Simulation summary

| crystal | space group | case | method | remark | result |
|---|---|---|---|---|---|
| NaPuCO5 | P6_3/mmc, hexagonal | - | PBEsol | - | highest spin moment of any atom 2.360 μ_B |
| Pd2Au3AgIn3 | P-62m, hexagonal | - | r2SCAN | - | lattice parameter along the a axis 7.917 angstrom; lattice constant c 3.014 angstrom; density 12.75 g/cm^3; average nearest-neighbor distance 2.831 angstrom; minimum first-shell distance around Ag 2.795 angstrom; d_max from Ag to its first coordination shell 3.014 angstrom |
| Zn2CrAl3O8 | R-3m, rhombohedral | - | revTPSS | - | net magnetic moment μ 0.2 μB/atom |
| Cd4MgHgSe4Te2 | Pmm2, orthorhombic | at 6 GPa | HSE06 | - | theoretical energy band gap 1.4 eV |
| Pb3SnCd2S6 | P-3m1 | - | r2SCAN | - | hole effective mass m_h* harmonically averaged over directions 1.752 m_0 |
| Mn4GaC2As | P-6m2, hexagonal | at 1.5 GPa | r2SCAN | - | mean atomic volume 11 Å3/atom |
| Mg4CoCu3 | P4/mmm, tetragonal | - | SevenNet-0 (machine-learned potential) | - | formation energy per atom 0.0 eV atom⁻¹ |
| MnPt7Si2 | I4/mmm, tetragonal | - | PET-OMat-S (machine-learned potential) | without LO-TO splitting | highest optical phonon frequency at Γ 396 1/cm |
| TaSnSe4 | P-3m1 | - | HSE06+D3(BJ) | - | theoretical energy band gap 0.0 eV |
| α-CO | P2_13, cubic | -2.4% uniaxial strain along [001] | HSE06+D3 | doubtful: the cells may differ in a second way, such as a distortion that only some of them made, so their differences needn't come from the stated change | theoretical E_g^dir 7.982 eV |
| PbCdSnS3 | P3m1 | - | PBEsol | doubtful | electron effective mass 0.25 m_0 |
| Al4N2PAs | R3m, rhombohedral | +3.6% biaxial strain in the (11-20) plane, other dimensions held | PET-OMat-S (machine-learned potential) | - | energy relative to the unstrained structure 31.30 meV/atom; average in-plane stress (tensile positive) 7.972 GPa |
| Pb2GeHgTe4 | Cmmm, orthorhombic | - | TM | doubtful: it includes the strain energy of another functional's geometry | formation energy per atom -0.1 eV atom⁻¹ |
| V7AlN2 | Fm-3m | - | HSE06 | - | longitudinal sound velocity v_l (polycrystalline) 7.641 km s⁻¹; isotropic aggregate V_S 3.470 km s⁻¹; elastic-constant Debye temperature T_D 512.5 K |
| Ga3AlSe2S2 | P3m1, trigonal | -1.2% uniaxial strain along [1-100] | rev-vdW-DF2 | - | theoretical E_g^dir 1.440 eV |
| Zr8OsRu | P-1, triclinic | -0.8% uniaxial strain along [001] | HSE06 | - | DOS within ~0.2 eV of E_F 0.835 states/eV per atom; energy relative to the unstrained structure 0.729 meV/atom; uniaxial normal stress (compression negative) -1.599 GPa |